PbAs2S4 in R-3m by rVV10 (remark: without LO-TO splitting) -> maximum zone-center phonon frequency (no LO-TO splitting) 282 cm⁻¹
Cs3H2Br in P-3m1 by r²SCAN -> ε(0) 7